First-principles data

Crystal	System	Theory	Remark	Passivation reaction energy (negative if exothermic) exchanging atoms with H2 molecules and F2 molecules (Fermi level at mid-gap of Si) [eV]	Passivation reaction energy (negative if exothermic) from HF (Fermi level at mid-gap of Si) [eV]
regular Si-Si bond with added H and F near the interface of nitrided SiO2 on Si(001)	1.2 Å on the silicon side of interface no. 1	HSE06	one site in one model; not checked against measurements	-3.79	-0.89